| compound | symmetry | system | method | remark | calculated largest eigenvalue gap in the neighborhood of the Fermi level [eV] | calculated highest occupied to lowest unoccupied eigenvalue gap [eV] | total magnetic moment per cell [Bohr magnetons] | maximum local spin moment [Bohr magnetons] |
|---|---|---|---|---|---|---|---|---|
| Mo₃S₂Se₄ | - | As at the S position (As(S)) (site 2 of 2) in a sheet, 16.7% As-doped | HSE06 | - | 1.383 | 0.419 | 1 | 0.233 |
| SnCoSc₂O₆ | No. 146 | N at the O position (N(O)) (site 1 of 2), 1 out of 24 | r²SCANh | doubtful: the cell isn't fully relaxed | 1.819 | 1.819 | 13 | 2.953 |